Computed values

Compound, Symmetry, System, Functional, Remark, Result
(110)-oriented B2 MnNi surface, -, -, RPBE, -, adsorption energy of H by RPBE -0.44 eV; adsorption energy of OH by RPBE -0.54 eV; adsorption energy of H less that of OH by RPBE 0.09 eV
(010)-oriented Mn₅Ga surface, Cmmm, -, RPBE, relaxed again to a c axis 7% shorter than its try's, adsorption energy of H by RPBE -0.85 eV; adsorption energy of CH3 by RPBE 0.07 eV; adsorption energy of H less that of CH3 by RPBE -0.92 eV
Ba2Pt, R-3m, (0001) surface, RPBE, -, adsorption energy of H by RPBE -0.196 eV; adsorption energy of CO by RPBE -0.39 eV; adsorption energy of H less that of CO by RPBE 0.20 eV
(110)-oriented Ag₃PTe₄ surface, Pmn2₁, -, RPBE, relaxed again to a volume 10% larger than its try's, adsorption energy of H by RPBE 0.52 eV
(11-21)-oriented Mg₆GaSn₂ surface, P-62m, -, RPBE, -, adsorption energy of H by RPBE -0.30 eV
(31-1)-oriented Zr₄N₃ surface, C2/m, -, RPBE, -, adsorption energy of H by RPBE -0.547 eV
Hf₃Si₂, P4/mbm, -, RPBE, -, adsorption energy of H by RPBE -1.07 eV
(101)-oriented TmWC₂ surface, Pnma, -, RPBE, -, adsorption energy of H by RPBE -1.04 eV; adsorption energy of N by RPBE -0.77 eV; adsorption energy of H less that of N by RPBE -0.274 eV